compound; system; theory; remark; molecular ΔE_ads (negative for binding) [eV]
(0001) face of ruthenium with atomic oxygen adsorbed in one of every four hcp hollows (2×2 periodicity); (cyclopentadienyl)tris(dimethylamido)hafnium adsorbed, 1.01 nm² surface unit cell; RPBE//r²SCAN+rVV10; "not checked against measurements; crowded by its periodic images; the adsorbed molecule has a nearly broken bond"; 1.66
(0001)-oriented β-Si3N4 surface functionalized with chlorine at 6.0 atoms/nm² and NH at 6.0 groups/nm²; tetrakis(dimethylamido)hafnium adsorbed, 1.50 nm² surface unit cell; r²SCAN+rVV10; not checked against measurements; -0.61
Cl-covered α-cristobalite SiO2(101) (Cl coverage 4.9 nm⁻²); bis(cyclopentadienyl)ruthenium adsorbed, 1.63 nm² surface unit cell; HSE06-D3(BJ)//r²SCAN+rVV10; not checked against measurements; -0.55
bare TaN(100), cubic phase, distorted; pentakis(dimethylamido)tantalum adsorbed, 1.54 nm² surface unit cell; r²SCAN+rVV10; "not checked against measurements; the adsorbed molecule has a nearly broken bond; the ideal slab's distortion is peculiar to this cell"; -2.88
clean (111) surface of copper; "(benzene)(1,3-cyclohexadiene)ruthenium adsorbed on a full inhibitor layer of butanethiol (bound by BuSH → C4H9S* + ½ H2; 6.1 per nm²), less one molecule per cell,, 1.48 nm² surface unit cell"; rev-vdW-DF2//r²SCAN+rVV10; not checked against measurements; -0.51
amorphous HfO2 with 6.7 OH per nm²; "HfCl4 adsorbed on a full inhibitor layer of 1-hexyne (bound by BuCCH + OH* → C6H9* + H2O; 5.0 per nm²), 1.19 nm² cell"; ωB97M-V//r²SCAN+rVV10; "not checked against measurements; one patch of a glass that a learned potential made"; -0.51
clean (110) surface of tungsten; "tetrakis(dimethylamido)hafnium adsorbed on a full inhibitor layer of benzenethiol (bound by PhSH → C6H5S* + ½ H2; 2.0 per nm²), 1.48 nm² surface unit cell"; r²SCAN+rVV10; not checked against measurements; -0.89
bare TiN(100) slab; "(cyclopentadienyl)tris(dimethylamido)zirconium adsorbed on a full inhibitor layer of aniline (bound by aniline → C6H6N* + ½ H2; 4.5 per nm²), less one molecule per cell,, 1.78 nm² surface unit cell"; r²SCAN+rVV10; not checked against measurements; -0.78
amorphous Al2O3 surface with an OH density of 7.2 nm⁻²; "(cyclopentadienyl)indium adsorbed on a full inhibitor layer of (dimethylamino)trimethylsilane (bound by SiMe3(NMe2) + H* → SiC3H9* + C2H7N; 2.7 per nm²), less one molecule per cell,, 1.11 nm² surface unit cell"; rev-vdW-DF2//r²SCAN+rVV10; "not checked against measurements; one patch of a glass that a learned potential made; the slab has a lower form"; -0.76
Si(100)-(2×1):OH,H (one pair per dimer, OH confined to one side of the dimer row); tricarbonyl(trimethylenemethane)ruthenium adsorbed, 1.18 nm² surface unit cell; HSE06-D3(BJ)//r²SCAN+rVV10; not checked against measurements; -0.62
amorphous MoO3 with 4.1 OH per nm² (a model of molybdenum's native oxide); "bis(ethylcyclopentadienyl)ruthenium adsorbed on a full inhibitor layer of acetic acid (bound by AcOH + OH* → C2H3O2* + H2O; 4.1 per nm²), 1.46 nm² cell"; rev-vdW-DF2//r²SCAN+rVV10; "not checked against measurements; a structure isn't fully relaxed; its electronic state is in doubt; one patch of a glass that a learned potential made; the reference layer relaxed to a lower form"; -0.63
wurtzite CoO(0001) with 5.7 bridging OH per nm² (a model of native cobalt oxide); "tetrakis(dimethylamido)hafnium adsorbed on a full inhibitor layer of (dimethylamino)trimethylsilane (bound by SiMe3(NMe2) + H* → SiC3H9* + C2H7N; 2.8 per nm²), 1.40 nm² surface unit cell"; r²SCAN+rVV10; not checked against measurements; -0.59
(2×1) oxygen-covered Mo(110) surface (½ ML in threefold sites); "tricarbonyl(trimethylenemethane)ruthenium adsorbed on a full inhibitor layer of aniline (bound by aniline → C6H6N* + ½ H2; 3.9 per nm²), less one molecule per cell,, 1.82 nm² surface unit cell"; r²SCAN+rVV10; not checked against measurements; -0.61
bare C54 TiSi2(001) surface; "MoO2Cl2 adsorbed on a full inhibitor layer of bis(dimethylamino)dimethylsilane (bound by SiMe2(NMe2)2 → SiC4H12N* + C2H6N*; 1.3 per nm²), 1.57 nm² surface unit cell"; r²SCAN+rVV10; "not checked against measurements; includes a rearrangement of the surface; the slab has a lower form"; -4.98
bare TiC(100) slab; MoOCl4 adsorbed, 1.21 nm² surface unit cell; rev-vdW-DF2//r²SCAN+rVV10; not checked against measurements; -3.53
amorphous WO3 with 4.1 OH per nm² (a model of tungsten's native oxide), carrying the product of O-H* + Ru(dmbd)(CO)3 → O-Ru(CO)3(dmbd·H)*; H2 adsorbed, 1.46 nm² cell; ωB97M-V//r²SCAN+rVV10; "not checked against measurements; one patch of a glass that a learned potential made"; -0.11
Ge(100)-(2×1), with one H on each dimer atom; aniline adsorbed, 1.28 nm² cell; rev-vdW-DF2//r²SCAN+rVV10; not checked against measurements; -0.36
hydroxylated hexagonal La2O3(0001), with 10.0 OH per nm²; "tetrakis(dimethylamido)hafnium adsorbed on a full inhibitor layer of aniline (bound by aniline + OH* → C6H6N* + H2O; 3.3 per nm²), 1.20 nm² cell"; rev-vdW-DF2//r²SCAN+rVV10; "not checked against measurements; the slab has a lower form; the surface has many forms, and lower ones may exist"; -0.66
Si0.5Ge0.5(100) with OH on each dimer's Si and H on its Ge, on alternate sides of the row; tricarbonyl(trimethylenemethane)ruthenium adsorbed, 1.22 nm² surface unit cell; optB88-vdW//r²SCAN+rVV10; "not checked against measurements; one random arrangement of the alloy"; -0.73
disordered RuO2 layer on Ru(0001), with 3.8 OH per nm² (a model of ruthenium's native oxide), carrying the product of O-H* + MoOCl4 → O-MoOCl3* + HCl; H2 adsorbed, 1.57 nm² surface unit cell; r²SCAN+rVV10; "not checked against measurements; one patch of a glass that a learned potential made"; -0.13